* Zn2STe (space group R3m), ε_biax = +1.5% in the (0001) plane: PBE+D3(BJ) energy relative to the unstrained cell 3.301 meV/atom, mean in-plane stress, positive in tension 1.682 GPa
* rorisite (CaFCl), ε_biax = -1.5% in the (001) plane: PBEsol energy relative to the unstrained cell 2.188 meV/atom, mean in-plane stress, positive in tension -1.288 GPa
* hcp Mg, ε_biax = -3% in the (0001) plane: r2SCAN (remark: doubtful) energy relative to the unstrained cell 10.06 meV/atom
* InGaN2 (space group P-4m2), uniaxially strained by +2.4% along [001], zero transverse strain: PBEsol energy relative to the unstrained cell 4.523 meV/atom
* 2H-SiC (space group P63mc), +2% biaxial strain in the (0001) plane: PBEsol+D3(BJ) energy relative to the unstrained cell 15.16 meV/atom, mean in-plane stress, positive in tension 11.37 GPa
* zinc-blende GaAs, biaxially strained by +4.5% in the (001) plane, cell otherwise fixed: CHGNet 0.3.0+D3(BJ) (machine-learned potential) energy relative to the unstrained cell 24.16 meV/atom, mean in-plane stress, positive in tension 3.102 GPa
* zinc-blende CdS, biaxially strained by +2% in the (111) plane, cell otherwise fixed: LDA energy relative to the unstrained cell 8.618 meV/atom, mean in-plane stress, positive in tension 2.717 GPa
* tetragonal SrC2 (space group I4/mmm), +2% uniaxial strain along [110], other dimensions held: CHGNet 0.3.0 (machine-learned potential) energy relative to the unstrained cell 1.163 meV/atom, uniaxial stress, positive in tension 1.022 GPa
* GaBP2 (space group P3m1), biaxially strained by +3% in the (0001) plane, cell otherwise fixed: PBEsol energy relative to the unstrained cell 21.19 meV/atom, mean in-plane stress, positive in tension 7.154 GPa
* rock-salt BaTe (space group Fm-3m), ε_biax = -2% in the (001) plane: MACE-MPA-0 (machine-learned potential) energy relative to the unstrained cell 9.485 meV/atom, mean in-plane stress, positive in tension -1.798 GPa
* InAlO3 (space group R3m), ε_biax = +1.2% in the (0001) plane: PW91 energy relative to the unstrained cell 3.193 meV/atom, mean in-plane stress, positive in tension 3.641 GPa
* InAlN2 (space group P3m1), ε_biax = +1.6% in the (0001) plane: PBE energy relative to the unstrained cell 5.763 meV/atom, mean in-plane stress, positive in tension 4.604 GPa